We ran HSE12 on a 2D form of ordered InSbSe1.5Te1.5 in C2/m (2 layers thick) and found that its electron affinity is 4.64 eV.
We ran optB88-vdW on the (10-10) surface of Mg2RuGa in P63/mmc (7.5 Å film) (remark: doubtful: it includes the strain energy of another functional's geometry) and found that its surface energy is 1.52 J/m².
When Pb7S2Se2Te3 in C2/m is calculated with r2SCAN meta-GGA, the theoretical widest gap near the Fermi level is 0.800 eV and the theoretical gap between filled and empty levels is 0.800 eV.
We ran HSE06 hybrid DFT on Zr5Ge3N in P63/mcm and found that its density of states within about 0.4 eV of the Fermi level is 0.349 states/eV per atom.
When PS4Sc5 in Immm is calculated with MACE-MPA-0 (machine-learned potential), the bulk modulus is 100 GPa.
We ran r2SCAN meta-GGA on NbRhTaTi in F-43m and found that its lattice constant a is 6.367 Å, its density is 10.93 g/cm³, its mean distance to the nearest neighbour is 2.757 Å and its shortest distance between two atoms is 2.757 Å.
We ran N12 on nickel replacing platinum (NiPt) in Ba2PtZn2 in C2/m (1 in every 6 substituted) (remark: doubtful: it includes the strain energy of another functional's geometry) and found that its substitution energy is 1.50 eV.
We ran LAK on a neutral chromium-on-scandium antisite defect (CrSc) in CrIrO8Sc2 in Cmmm (supercell of 24 atoms) and found that its density of states within about 0.4 eV of the Fermi level is 0.311 states/eV per atom, its spin polarisation near the Fermi level is 70.27 %, its net spin moment of the cell is 8.975 μB and its largest spin moment on one atom is 2.408 μB.
When MoCu5 in P4/mmm is calculated with HISS (remark: doubtful), the density of states within about 0.4 eV of the Fermi level is 0.370 states/eV per atom.
When arsenic replacing selenium (AsSe) (site 2 of 3) in Cd3Se2Te in Fdd2 (1 in every 8 substituted) is calculated with LAK (remark: doubtful: it includes the strain energy of another functional's geometry), the substitution energy is 2.21 eV.
When a neutral Ru vacancy in RuPdSi4 in R-3m (24-atom cell) is calculated with OFR2, the density of states within about 0.4 eV of the Fermi level is 0.361 states/eV per atom.
We ran DFT-LDA on a thin (110)-oriented layer of Al2Co3Mg (~8 Å thick, outermost Al replaced by Tl) and found that its density of states within about 0.2 eV of the Fermi level is 1.256 states/eV per atom, its spin polarisation near the Fermi level is -53.47 % and its largest spin moment on one atom is 0.839 μB.
We ran DFT-LDA on the (100) surface of Pb5Se2Te3 in I4/mmm (4.5 Å film) and found that its ionization potential is 4.93 eV.
We ran DFT (PBEsol) on a neutral magnesium interstitial (Mg_{i}) in Ag3Bi4MgSr2 in P-4m2 (vs. pure elements, 30 atoms/cell) and found that its formation energy is 2.05 eV.
When the (010) surface of CaAs2 in Pnma (7.6 Å film) is calculated with DFT-LDA (remark: doubtful: it includes the strain energy of another functional's geometry), the surface energy is 0.67 J/m².
We ran DFT (PBEsol) on Si substituting for Ga (site 2 of 7) in InGa7P5As3 in Pm (1 in 28) (remark: doubtful) and found that its substitution energy is 1.10 eV.
We ran HSE06 hybrid DFT on tellurium replacing arsenic (TeAs) in ordered Ga0.5Al0.5P0.5As0.5 in Pmm2 (dopant: Te, 25%) and found that its theoretical widest gap near the Fermi level is 1.232 eV and its theoretical gap between filled and empty levels is 0.000 eV.
We ran DFT (PBEsol) on a neutral oxygen vacancy (VO) (site 1 of 2) in Cs3NbO8 in I-42m (vs. pure elements, 24 atoms/cell) and found that its formation energy is 0.06 eV.
We ran HSE06 hybrid DFT on LiAgAl2Sn2Se8 in Imm2 and found that its onset of strong absorption (10 per μm) is 2.805 eV, its reflectance at 589 nm is 24.21 %, its refractive index at 589 nm is 2.881, its extinction coefficient at 589 nm is 0.376, its refractive index at 193 nm is 2.292 and its extinction coefficient at 193 nm is 2.393.
We ran HSE06 hybrid DFT on hafnium replacing zirconium (HfZr) (site 1 of 2) in Ba2O8Zr3 in C2/m (1 in every 6 substituted) and found that its theoretical widest gap near the Fermi level is 5.536 eV and its theoretical gap between filled and empty levels is 5.536 eV.
We ran HSE06 hybrid DFT on the (001) AgLaZn2 surface in Pnma (15.3 Å thick) and found that its density of states within about 0.2 eV of the Fermi level is 0.641 states/eV per atom.
We ran AM05 on the (100) surface of RhAg2F8 in C2/m (14.5 Å film) and found that its net magnetic moment is 0.15 μB per atom.
We ran r2SCAN meta-GGA on Au substituting for Ru in SrRu2GeAs in I4mm (1 in 10) and found that its lattice constant a is 4.233 Å, its lattice constant c is 10.84 Å, its mean distance from the doped site to its 4 nearest neighbours is 2.590 Å and its change in volume per atom is 1.121 %.
When gallium replacing tin (GaSn) in AuPd8Sn2 in P-1 (1 in every 6 substituted) is calculated with DFT (PBEsol), the density of states within about 0.4 eV of the Fermi level is 0.520 states/eV per atom.
When NbTaW7 in Fmm2 is calculated with MACE-MPA-0 (machine-learned potential), the formation energy is -0.06 eV per atom.
We ran r2SCAN meta-GGA on Ga3PtSn2Y3 in P31m and found that its lattice constant a is 7.305 Å and its lattice constant c is 4.317 Å.
We ran r2SCAN meta-GGA on Ag2GeSr2 in C2/c and found that its shortest distance between two atoms is 2.820 Å.
We ran MVS on the (100) surface of W3MoC4 in Imm2 (5.8 Å film) and found that its work function is 4.58 eV.
We ran HSE06 hybrid DFT on the (100) surface of LaAgOSe in P4/nmm (6.1 Å film) and found that its ionization potential is 3.99 eV.
When carbon replacing nitrogen (CN) (next to 3 Mg and 3 Mo) in ordered Mg0.5Zn0.5MoN2 in P-3m1 (1 in every 16 substituted) is calculated with r2SCAN meta-GGA, the theoretical widest gap near the Fermi level is 0.543 eV and the theoretical gap between filled and empty levels is 0.000 eV.
When the (010) Hf2S3 surface in C2/m (21.2 Å thick) is calculated with DFT (PBEsol), the surface energy is 0.78 J/m².
We ran MACE-MPA-0 (machine-learned potential) on niobium replacing vanadium (Nb_{V}) in MoV in Pm-3m (1 in every 16 substituted) and found that its substitution energy is 0.32 eV.